Computed values

- cubic Mg6WO8 (Fm-3m): DFT-PBEsol (remark: without LO-TO splitting) highest-frequency Γ mode without LO–TO splitting 655 cm⁻¹
- tetragonal Ba2Au3Se2Te2 (I4/mmm): PET-OMAD-S (machine-learned potential) (remark: without LO-TO splitting) highest-frequency Γ mode without LO–TO splitting 198 cm⁻¹
- orthorhombic V2Cu3Pd3 (Fmmm): MACE-MPA-0 (machine-learned potential) (remark: without LO-TO splitting) highest-frequency Γ mode without LO–TO splitting 233 cm⁻¹
- tetragonal NiAg4 (I4/mmm): EAM (force field) (remark: without LO-TO splitting) highest-frequency Γ mode without LO–TO splitting 204 cm⁻¹
- Ca2MgO3 (P-3m1): MACE-MPA-0 (machine-learned potential) (remark: without LO-TO splitting) highest-frequency Γ mode without LO–TO splitting 545 cm⁻¹
- rhombohedral As2S2Se (R3m): PET-OMAD-S+D3(BJ) (machine-learned potential) (remark: without LO-TO splitting) highest-frequency Γ mode without LO–TO splitting 304 cm⁻¹
- LiSrHfNbO6 (F-43m): MACE-MPA-0+D3(BJ) (machine-learned potential) (remark: without LO-TO splitting) highest-frequency Γ mode without LO–TO splitting 896 cm⁻¹
- CdSnSeTe, 2D slab, -1% biaxial strain in its plane: PET-OMat-S (machine-learned potential) (remark: without LO-TO splitting) highest-frequency Γ mode without LO–TO splitting 164 cm⁻¹
- trigonal AgIrS2 (P-3m1): MACE-MPA-0+D3(BJ) (machine-learned potential) (remark: without LO-TO splitting) highest-frequency Γ mode without LO–TO splitting 310 cm⁻¹
- tetragonal K2NaLaF6 (I4/m): PET-MAD-S 1.6 (machine-learned potential) (remark: without LO-TO splitting) highest-frequency Γ mode without LO–TO splitting 454 cm⁻¹
- trigonal IrNi3Cu2 (P-3m1): PET-OMat-S (machine-learned potential) (remark: without LO-TO splitting) highest-frequency Γ mode without LO–TO splitting 263 cm⁻¹
- Ti6CoPd (I4/mmm): EAM (force field) (remark: without LO-TO splitting) highest-frequency Γ mode without LO–TO splitting 274 cm⁻¹